crystal, case, theory, remark, result
baddeleyite-type hafnium(IV) oxide, "tungsten-silicon pair (W_Hf–Si_Hf), charge +1, C1 symmetry, local vibrational mode: the highest of 2, mainly a stretch of O-Si", RPBE at r2SCAN's lattice, "its lab check passed, but had no case like this", harmonic wavenumber 934 cm-1
interstitial oxygen close to the interface of a-HfO₂ on 1L WSe₂, "0.2 Å into the monolayer WSe2 from interface 1, bonded to 1 Hf + 1 Se at charge 0, bonded to 3 Hf at charge -2, Fermi level at the VBM of monolayer WSe2, against O2 molecules", HISS, one site in one model; the defect moves or rebonds away from this site; not converged with the cell's size; its depth differs with its charge; not checked against measurements, formation energy (charge -2) -0.81 eV